First-principles data

Ga₂InBAs₄ (P3m1, #156) by DFT (r2SCAN) => DOS near EF (about ±0.2 eV) 0.027 states/eV per atom
TiTaSi₂ (R3̄m, #166) by RPBE => DOS near EF (about ±0.2 eV) 0.594 states/eV per atom, average Fermi velocity 4.110 10⁵ m/s
NbN (Fm-3m) by WC => DOS near EF (about ±0.2 eV) 0.461 states/eV per atom, average Fermi velocity 8.495 10⁵ m/s
GaIn₂PAs₂ (Immm, #71), at 2 gigapascals by DFT-LDA => DOS near EF (about ±0.2 eV) 0.515 states/eV per atom
NbCoSe₄ (P6̄m2, #187), -1.5% (0001) biaxial strain, out-of-plane dimension fixed by rev-vdW-DF2 => DOS near EF (about ±0.2 eV) 0.719 states/eV per atom, strain-induced change in total energy 5.751 meV atom⁻¹, mean in-plane normal stress in the tension-positive convention -3.132 GPa
NiIrGeSi (Pmn2₁, #31) by DFT (r2SCAN) => DOS near EF (about ±0.2 eV) 0.163 states/eV per atom
Cu₂NCl (P4̄m2, #115) by DFT (PBE) => DOS near EF (about ±0.2 eV) 0.463 states/eV per atom, average Fermi velocity 3.536 10⁵ m/s
Zr₂SiN₃ (P3̄m1, #164) by DFT (PBEsol) (remark: doubtful: the average over energy may be far from the value at the Fermi level itself, and can even change the other way) => DOS near EF (about ±0.2 eV) 0.343 states/eV per atom
Sn₂Cd₃Ag₃ (Pmm2, #25), sheared by +1.5% between the [001] and [100] axes by PBE+D3 => DOS near EF (about ±0.2 eV) 0.312 states/eV per atom
SnCoSb₂ (R3m, #160) by DFT-LDA => DOS near EF (about ±0.2 eV) 0.819 states/eV per atom, average Fermi velocity 4.247 10⁵ m/s
Sc₇Mg (P6̄m2, #187), under biaxial strain of +1.2% in the (0001) plane by LAK => DOS near EF (about ±0.2 eV) 1.737 states/eV per atom
AlRhCu (Pmmm, #47), in the unit cell of RuRhAl by DFT (r2SCAN) => DOS near EF (about ±0.2 eV) 0.440 states/eV per atom, average Fermi velocity 6.401 10⁵ m/s
Zn₅Ce (P6/mmm, #191) by DFT-LDA (remark: doubtful) => DOS near EF (about ±0.2 eV) 1.195 states/eV per atom, spin polarization near the Fermi level 53.02 %
AgHf₂ (I4/mmm, #139) by DFT-LDA => DOS near EF (about ±0.2 eV) 0.428 states/eV per atom, average Fermi velocity 4.705 10⁵ m/s
NbMo2S4TeSe, sheet by GFN1-xTB (tight binding) => DOS near EF (about ±0.2 eV) 0.492 states/eV per atom
TiHfPTe2, sheet by RPBE => DOS near EF (about ±0.2 eV) 0.434 states/eV per atom